Computed values

crystal & space group & lab value & method & volume by a learned potential, on a structure that it relaxed and DFT didn't [Å³ per atom] & formation energy by a learned potential, on a structure that it relaxed and DFT didn't [eV per atom] & energy above rivals by a learned potential, on a structure that it relaxed and DFT didn't [meV per atom] \\
\hline
Sn2Li9Si & Pm, no. 6 & - & a learned potential, on a structure that the potential relaxed and DFT didn't & 16.51 & -0.371 & 10 \\
Ca3ScPd12Ge2 & P21/m & - & a learned potential, on a structure that the potential relaxed and DFT didn't & 17.25 & -0.707 & 40 \\
Nd5Sc3O12 & Pna21 & - & a learned potential, on a structure that the potential relaxed and DFT didn't & 13.47 & -3.806 & 50 \\
Cs2BaF4 & Pbca & - & a learned potential, on a structure that the potential relaxed and DFT didn't & 26.28 & -3.375 & 63 \\
Na8P2O9 & R-3, no. 148 & - & a learned potential, on a structure that the potential relaxed and DFT didn't & 14.02 & -2.213 & 98 \\
Ti3CrRbO8 & P-3m1, no. 164 & - & a learned potential, on a structure that the potential relaxed and DFT didn't & 15.59 & -2.899 & 86 \\
Al3OsHo4 & Im-3m, no. 229 & - & a learned potential, on a structure that the potential relaxed and DFT didn't & 21.39 & -0.373 & 104 \\
Mn3Fe2Ir3B & P-62m & - & a learned potential, on a structure that the potential relaxed and DFT didn't & 12.24 & -0.169 & 105 \\
Cd4PdMg4Sm & P4/m, no. 83 & - & a learned potential, on a structure that the potential relaxed and DFT didn't & 20.78 & -0.269 & 58 \\
InSc2 & I4/mmm, no. 139 & - & a learned potential, on a structure that the potential relaxed and DFT didn't & 23.93 & -0.334 & 104 \\
AlVBO4 & Pnma & - & a learned potential, on a structure that the potential relaxed and DFT didn't & 8.47 & -2.839 & 43 \\
VTiCuBr6 & P42/m, no. 84 & - & a learned potential, on a structure that the potential relaxed and DFT didn't & 28.33 & -1.058 & 62 \\
CoCsO2 & I4/mmm, no. 139 & - & a learned potential, on a structure that the potential relaxed and DFT didn't & 21.51 & -1.313 & 136 \\
SrGeVO5 & Cc, no. 9 & - & a learned potential, on a structure that the potential relaxed and DFT didn't & 12.50 & -2.650 & -12 \\
TaCs3Te3Cl2 & P63/mcm, no. 193 & - & a learned potential, on a structure that the potential relaxed and DFT didn't & 34.37 & -1.283 & 140 \\
AuHgTlSe2 & P2/c, no. 13 & - & a learned potential, on a structure that the potential relaxed and DFT didn't & 26.62 & -0.184 & 55 \\
HgSi4B30S10 & R-3m, no. 166 & - & a learned potential, on a structure that the potential relaxed and DFT didn't & 13.89 & -0.237 & 115 \\
GaRh4Ti2Sb & P4/mmm, no. 123 & - & a learned potential, on a structure that the potential relaxed and DFT didn't & 14.64 & -0.832 & 27 \\
SnBa3Cl2 & Cmcm, no. 63 & - & a learned potential, on a structure that the potential relaxed and DFT didn't & 36.95 & -1.793 & 65 \\
Li4SiO4 & Cm, no. 8 & Li4SiO4 (P21/m): formation enthalpy -552.5 kcal/mol, or -2.662 eV/atom (298 K) & a learned potential, on a structure that the potential relaxed and DFT didn't & 11.35 & -2.608 & 73 \\
Cr2PtO6 & P42/mnm, no. 136 & - & a learned potential, on a structure that the potential relaxed and DFT didn't & 9.80 & -1.542 & -7 \\
In3S5 & P-1 & - & a learned potential, on a structure that the potential relaxed and DFT didn't & 23.01 & -0.639 & 65 \\
Sn2MnLi2O6 & P21/c, no. 14 & - & a learned potential, on a structure that the potential relaxed and DFT didn't & 11.39 & -2.080 & 35 \\
Os2BaO6 & Fd-3m, no. 227 & - & a learned potential, on a structure that the potential relaxed and DFT didn't & 13.90 & -1.509 & 106 \\